Calculated properties

short-circuited Ag/o-HfO2/Ag heterostructure (polar Pca2_1 phase, all layers (111)-oriented), single-domain film of 6 cation layers, sharp interfaces, fcc Ag electrodes strained to the film lattice, P relative to cubic fluorite by r²SCAN+rVV10 (remark: not checked against measurements) → mean bulk cation–anion polar displacement along the out-of-plane direction 0.17 Å
shorted FeCAP made of (001)-oriented Pca21 Hf0.5Zr0.5O2 and W(110) electrodes, 8 cation planes thick, ordered alloy, bcc W strained to fit the film, single domain, polarization counted from cubic fluorite, with Ga in place of all the outermost cations and 1/2 O removed for each outermost cation at its top interface, polarized toward the top interface by r²SCAN+rVV10 (remark: not checked against measurements) → mean bulk cation–anion polar displacement along the out-of-plane direction 0.29 Å